We ran r²SCAN on the As_Si defect in GeSiC (I-4m2, No. 119) (1 in every 10 substituted) and found that its substitution energy is 1.44 eV.
We ran PET-OMat-S (machine-learned potential) on CrGe2 (Pnma) and found that its bulk modulus is 154 GPa.
When the Mg_Ca defect in Ca2PdCuP2 (P-6m2, No. 187) (1 in every 18 substituted) is calculated with r2SCAN+SOC (remark: doubtful: it includes the strain energy of another functional's geometry), the substitution energy is 1.81 eV.
We ran rMS-RPBEl on the (11-20) CaAu2AgAl2 surface (P-3m1, No. 164) (8.9 Å slab) and found that its density of states within about 0.2 eV of the Fermi level is 0.417 states/eV per atom.
When the Tl_In defect in chalcopyrite AgInS2 (I-42d, No. 122) (1 in every 8 substituted) is calculated with r²SCAN, the lattice constant a is 5.903 Å, the lattice constant c is 11.37 Å, the mean distance from the doped site to its 4 nearest neighbours is 2.558 Å and the change in volume per atom is 0.568 %.
When an atomically thin sheet of BiSF (Pnma, No. 62) (2-layer slab) is calculated with HISS+SOC, the electron affinity is 4.34 eV.
When the (110) surface of Sr2AgGa (P4/mmm) (8.1 Å film) is calculated with HSE06, the work function is 2.92 eV.
We ran HSE06 on a (100) surface slab of SrCuO2 (t ≈ 9 Å, outermost Cu atoms replaced with Ni) and found that its net magnetic moment is 0.08 μB per atom.
We ran PBEsol on La6Mn2InGaS14 (P3, No. 143) (remark: not the ground state) and found that its theoretical band gap is 0.29 eV.
When a (100) surface slab of ScHfSn (~8 Å slab cut parallel to {110} of the tetragonal parent structure, with Ti occupying the outermost Sc sites) is calculated with HSE06, the net magnetic moment is 0.22 μB per atom.
We ran MS0 on the S_Sb defect in HgSbP (P3m1, No. 156) (1 in every 9 substituted) and found that its substitution energy is 0.87 eV.
When the (100) surface of Al6PAs5 (C2) (17.9 Å film) is calculated with PBEsol, the surface energy is 0.82 J/m².